Computed values

SrPtSi (P213), neutral Si vacancy, Si-rich
functional: r2SCAN
ΔE_f: 3.32 eV

h-AsRuZr, neutral vacant arsenic site, 1a site (0, 0, 0), As-rich conditions
functional: r2SCAN
ΔE_f: 1.90 eV

Aurivillius-phase Bi₂O₉SrTa₂ (Cmc2₁), neutral vacant bismuth site, Bi-rich
functional: r2SCAN
ΔE_f: 6.18 eV

orthorhombic BeN₂Si (Pna2₁), neutral vacant nitrogen site, 4a site (0.08, 0.62, 0.37), N-rich conditions
functional: r2SCAN
ΔE_f: 6.34 eV

Ba₃BiP (Pnma), neutral vacant barium site, 8d site (0.19, 0.06, 0.69), Ba-rich conditions
functional: r2SCAN+rVV10
ΔE_f: 4.37 eV

LaO₁₂Y₇ (C2/c), neutral vacant yttrium site, Wyckoff 4e, x = 0, y = 0.22, z = 0.25, yttrium-rich growth conditions
functional: r2SCAN
ΔE_f: 13.54 eV

BeCd₃Te₄ (I4̄2m), neutral vacant cadmium site, Wyckoff 4d, x = 0, y = 0.5, z = 0.25, cadmium-rich growth conditions
functional: r2SCAN+rVV10
ΔE_f: 2.74 eV

beta-Li₃O₄Ta, neutral vacant tantalum site, Ta-rich
functional: r2SCAN
ΔE_f: 14.62 eV

BaNb4O6 (P4/mmm), neutral Nb vacancy, site 2e at 0 0.5 0.5, Nb-rich
functional: r2SCAN
ΔE_f: 2.57 eV

Ti9SnO20 (C2/m), neutral Ti vacancy, site 4i at 0.4 0 0.4, Ti-rich
functional: r2SCAN
ΔE_f: 13.71 eV

L12 Ir₃Ti, neutral vacant titanium site, Ti-rich
functional: r2SCAN
ΔE_f: 5.85 eV

N₃OTi₄ (Pm3̄m), neutral vacant oxygen site, O-rich
functional: r2SCAN
ΔE_f: 4.58 eV

monoclinic B₃Ni₄, neutral vacant boron site, Wyckoff 4e, x = 0, y = 0.92, z = 0.25, boron-rich growth conditions
functional: r2SCAN
ΔE_f: 0.71 eV

Ba5Si2As (I4/mcm), neutral Ba vacancy, site 4c at 0 0 0, Ba-rich
functional: r2SCAN
remark: Another defect let the crystal relax to a form that is 6 meV per atom lower, so the crystal is unstable at 0 K, and these numbers are for the undistorted form
ΔE_f: 0.42 eV

O₇PbTi₃ (P2₁/m), neutral vacant lead site, Pb-rich
functional: r2SCAN
ΔE_f: 4.71 eV

H₅MgRb₃ (I4/mcm), neutral vacant magnesium site, Mg-rich
functional: r2SCAN
ΔE_f: 1.90 eV

cubic BaFeO3 (Pm-3m), neutral Fe vacancy, Fe-rich
functional: r2SCAN+U
ΔE_f: 5.47 eV

CuGa₃P₂Se₂ (P4̄m2), neutral vacant selenium site, Se-rich
functional: r2SCAN
ΔE_f: 3.07 eV

Li7NbO6 (R3), neutral O vacancy, site 9b at 0.05 0.68 0.1, O-rich
functional: r2SCAN
ΔE_f: 6.87 eV

Y6C3Te2 (C2/m), neutral Y vacancy, site 4i at 0.27 0 0.82, Y-rich
functional: r2SCAN
ΔE_f: 3.40 eV

CaPtSn (Pnma), neutral Sn vacancy, Sn-rich
functional: r2SCAN
ΔE_f: 2.29 eV

zinc-blende CoN, neutral vacant nitrogen site, N-rich
functional: r2SCAN
ΔE_f: 0.73 eV

MoAl5 (P6322), neutral Mo vacancy, Mo-rich
functional: r2SCAN
ΔE_f: 3.36 eV

Fe2P-type GePt₂, neutral vacant platinum site, Wyckoff 3f, x = 0.38, y = 0, z = 0, platinum-rich growth conditions
functional: r2SCAN
remark: Another defect let the crystal relax to a form that is 11 meV per atom lower, so the crystal is unstable at 0 K, and these numbers are for the undistorted form
ΔE_f: 0.18 eV